First-principles data

PBE gives the (001) facet of monoclinic Ga2Ni3Sb2 (C2/m) (15.4 Å thick layer) a density of states within about 0.2 eV of the Fermi level of 0.419 states/eV per atom. PBE gives trigonal Al2NP (P3m1) a formation energy of -0.68 eV per atom. PBE gives the (110) facet of Si (H-passivated thin film, t = 17.4 Å) an electron affinity of 3.78 eV. TPSS predicts that a two-dimensional (2D) nanosheet of Bi3SbSe6 (remark: doubtful) has an ionization potential of 5.76 eV. HSE06@PBE gives the (110) surface of GaAlAs2 (Pmn21) (3.6 Å film) an ionization potential of 5.35 eV. WC gives In(Al) (4-fold site) in tetragonal Al4Sr (I4/mmm) (1-in-20 replacement) a density of states within about 0.4 eV of the Fermi level of 0.289 states/eV per atom. r²SCAN+D3(BJ)-ATM predicts that a two-dimensional (2D) nanosheet of δ-GaSe (3-layer slab) has a hole mass (harmonic mean over directions) of 2.062 m_e. WC predicts that a sheet of Mn2AsPS6 has a net magnetic moment of 0.40 μB per atom.